slab model of the orthorhombic Pca21 Hf0.5Zr0.5O2 (100) surface (free-standing, 8 cation layers), polarized along c, alternating planes of hafnium and zirconium, 2 oxygen per 26 Å² of each face exchanged for 2 fluorine apiece | r2SCAN+rVV10 (remark: not checked against measurements; the k-mesh can miss a band edge) | E_vac − E_CBM(bulk) at the positive polar face: 4.83 eV | E_vac − E_CBM(bulk) at the negative polar face: 5.02 eV
free-standing TiO2(001) thin film (rutile, P42/mnm, 10 cation layers), 2×2 lateral supercell (A = 84 Å²), top and bottom surfaces each carrying 8 H2O | one-shot HSE06 on r2SCAN+rVV10 orbitals and geometries (remark: not checked against measurements; sensitive to the arrangement of H; one-shot gaps come out too wide in this compound; the k-mesh can miss a band edge) | E_vac − E_CBM(bulk) averaged over both faces: 2.95 eV
free-standing ZrO2 slab (parent phase: antipolar orthorhombic Pbca, orientation: (001), cation layers: 5), 10.1 x 5.3 x 5.1 Å reference cell for hkl, uncovered surfaces | one-shot HSE06 on r2SCAN+rVV10 orbitals and geometries (remark: not checked against measurements; the k-mesh can miss a band edge) | E_vac − E_CBM(bulk) averaged over both faces: 2.43 eV
a free-standing (11-20) film of 11 cation layers cut from wurtzite (P63mc) ZnO, bare | one-shot HSE06 on r2SCAN+rVV10 orbitals and geometries (remark: not checked against measurements; the k-mesh can miss a band edge) | E_vac − E_CBM(bulk) averaged over both faces: 4.74 eV
free-standing (100) film of 6 cation layers cut from body-centred tetragonal (P42/mnm) GaN, hkl for a 5.5 × 5.5 × 3.2 Å cell, 2×1 in-plane cell, +2 H2O per face per 35 Å² | r2SCAN+rVV10 (remark: not checked against measurements; sensitive to the arrangement of H; the k-mesh can miss a band edge) | E_vac − E_CBM(bulk) averaged over both faces: 2.35 eV
substrate-free HfO2 film 12 cation layers thick, cut parallel to the (110) plane of the cubic Fm-3m crystal, unpassivated, symmetry enforced | one-shot HSE06 on r2SCAN+rVV10 orbitals and geometries (remark: not checked against measurements; keeps its phase only while its symmetry is held; the k-mesh can miss a band edge) | E_vac − E_CBM(bulk) averaged over both faces: 0.83 eV
unsupported slab model of β-Ga2O3(001) built from 6 cation layers of the C2/m crystal, hkl for a 12.2 × 3.0 × 5.8 Å cell, 2×1 in-plane cell, +2 H2O per face per 37 Å² | r2SCAN+rVV10 (remark: not checked against measurements; sensitive to the arrangement of H; the k-mesh can miss a band edge) | E_vac − E_CBM(bulk) averaged over both faces: 4.08 eV
unsupported AlN(110) film (NaCl structure, Fm-3m, 10 cation layers), bare surfaces | one-shot HSE06 on r2SCAN+rVV10 orbitals and geometries (remark: not checked against measurements; the k-mesh can miss a band edge) | E_vac − E_CBM(bulk) averaged over both faces: 0.08 eV
free-standing (10-10) film of 3 cation layers cut from hexagonal (P-3m1) La2O3, 3.9 x 3.9 x 6.1 Å reference cell for hkl, uncovered surfaces | one-shot HSE06 on r2SCAN+rVV10 orbitals and geometries (remark: not checked against measurements; the k-mesh can miss a band edge) | E_vac − E_CBM(bulk) averaged over both faces: 0.76 eV
a free-standing (110) film of 4 cation layers cut from rutile (P42/mnm) SnO2, 2×1 cell, with 2 × (O replaced by 2 F) on each face per 43 Å² cell | one-shot HSE06 on r2SCAN+rVV10 orbitals and geometries (remark: not checked against measurements; a one-shot gap may be too wide; the k-mesh can miss a band edge) | E_vac − E_CBM(bulk) averaged over both faces: 7.89 eV
5-cation-layer CeO2(111) slab (fluorite, Fm-3m) in vacuum, double-sided H2O adsorption, 1 per side per 51 Å² cell | one-shot HSE06 on r2SCAN+rVV10 orbitals and geometries (remark: not checked against measurements; sensitive to the arrangement of H; one-shot gaps come out too wide in this compound; the k-mesh can miss a band edge) | mean of the top- and bottom-surface EAs: 2.80 eV | calculated band gap Eg (counting any surface states): 4.42 eV